Calculations on rhombohedral (R3m) InGaZnO₄ in which 4% of the Ga is replaced by Nb ([Nb] = 4.9×10²⁰ cm⁻³) (crystal with Ga and Zn in separate layers, periodic array of neutral dopants, at the undoped r2SCAN lattice, site symmetry m, no spin-orbit coupling) with TASK on r²SCAN geometries (remark: not checked against measurements) yield a second Nb d level from the bottom in the conduction band, centroid E − E_VBM of 3.77 eV, a bottom of the second-lowest Nb d level in the conduction band above the valence band edge of 3.76 eV, a top of the second-lowest Nb d level in the conduction band above the valence band edge of 3.77 eV, a filling of the second-lowest Nb d level in the conduction band of 5 % and a Nb site projection of the second Nb d-derived level from the bottom of those in the conduction band of 74 %.